Simulation summary

Si(100)-2×1 fully covered by Cl-Si-Si-Cl dimers, one impact of a neutral 50 eV Ar atom, incident at 75° from the normal, on a line that passes 1.52 Å from Cl 1.9 Å above the top and 0.90 Å from Cl 1.9 Å above the top, slab at 0 K, at the moment of the greatest force on the projectile by r²SCAN+rVV10 on r²SCAN geometries (remark: not checked against measurements; one trajectory, not a mean) -> potential energy (relative to the slab at rest and the projectile far away) 5.92 eV
clean (111)-oriented platinum surface, one impact of a neutral 6.8 eV Xe atom, 30° off-normal incidence, aimed along a line 0.97 Å from one top-layer Pt atom and 1.60 Å from another, substrate temperature 0 K, at the instant of maximum force on the projectile by DFT (r2SCAN) (remark: not checked against measurements; one trajectory, not a mean) -> potential energy (relative to the slab at rest and the projectile far away) 3.68 eV
clean (100)-oriented tungsten surface, one impact of a neutral 25 eV He atom, incident along the normal, on a line that passes 1.18 Å from W at the top and 1.37 Å from W 1.5 Å below the top, slab at 0 K, at the moment of the greatest force on the projectile by DFT (r2SCAN) (remark: not checked against measurements; one trajectory, not a mean) -> potential energy (relative to the slab at rest and the projectile far away) 20.10 eV